{"formula": "low-density a-InGaZnO₄ model with ρ = 5.24 g·cm⁻³", "case": "In atom (bonded to 5 O; 3.85 Å from the defect) at an O vacancy holding one H (charge +1; as H on metal; the missing O was bonded to 1 Ga and 2 Zn; nearest metals Ga at 1.6 Å, Zn at 2.0 Å, Zn at 2.1 Å, Zn at 3.4 Å and Ga at 3.6 Å)", "xc": "HSE06 on r2SCAN geometries", "remark": "such values missed their lab check, which had only other elements; a learned potential made the glass", "quadrupole coupling C_Q of ¹¹⁵In [MHz]": 213}